First-principles data

HfInBi2 (R-3m) by r2SCAN+rVV10 → permittivity at 633 nm (ε1) -6.8, permittivity at 633 nm (ε2) 29
C14H17N3O5 (P-1) by r2SCAN+rVV10 shifted to the HSE06 gap → refractive index at long wavelengths 1.74, electronic permittivity 3.03, refractive index at 589 nm 1.78, birefringence at long wavelengths 0.374, birefringence at 589 nm 0.413, Abbe number 22
RaYCuSe3 (Cmcm) by HSE06 → computed least direct gap 2.14 eV, computed band gap with spin-orbit coupling 1.74 eV, computed least direct gap with spin-orbit coupling 2.06 eV
Ca2CoIr3Ga4 (P-4m2) by r2SCAN → sizes of spin moments (with spin-orbit coupling, Co) 1.48 μB
Li4CoMnO6 (C2) by r2SCAN+U → field gradient Vzz (Co) -18.2 ×10²¹ V/m², field gradient's asymmetry (Co) 0.03, quadrupole coupling size (Co) 185 MHz, highest NQR line (Co) 39.6 MHz, field gradient Vzz (Mn) 1.45 ×10²¹ V/m², field gradient's asymmetry (Mn) 0.18
CrTe2 (Cmce) by r2SCAN+rVV10 → site moments (Cr) 2.96 μB, site moments (Te) -0.19 μB
Cu3Co3Te2O16 (P1) by r2SCAN+U → effective density of valence states at 300 K 3.1e+20 per cm³, distance to the next valence band of its spin 0.06 eV, distance to the valence top of the other spin 0.02 eV
Ge3N4 (I-43d) by HSE06 → computed band gap 3.42 eV